First-principles data

[rev-vdW-DF2] a 3-atom Ni cluster on β-Si3N4(10-10) with 4.5 NH2 and 4.5 NH per nm², lowest form found, unreacted with the surface (remark: the same calculation in r2SCAN+rVV10 missed its lab check; may include a change of the surface itself; an atom lies within the surface; the program warned about an electronic state): energy released per atom on forming the adsorbed cluster from free gas-phase atoms (positive if exothermic) = 2.83 eV